Calculated properties

crystal & symmetry & case & theory & theoretical bandgap [eV] \\
\hline
cubic perovskite SrZrO$_{3}$ & - & - & DFT-PBEsol & 3.2 \\
Al1 As3 Ga1 In1 & Cm, #8 & Cm ordering, 57% unlike pairs & HSE06@PBE & 1.5 \\
Ba3 O9 Ti2 Zr1 & P4/mmm, #123 & (100) in-plane biaxial strain of +3%, no out-of-plane cell relaxation & HSE03 & 2.9 \\
ordered Sc$_{0.25}$Ga$_{0.25}$Al$_{0.5}$N & Pm, #6 & biaxially strained by +1.5% in the (010) plane & DFT-PBEsol & 3.0 \\